First-principles data

When ordered ZrS0.5Se1.5 [No. 164] is calculated with r2SCAN+rVV10, the average electron effective mass is 0.50 m_0.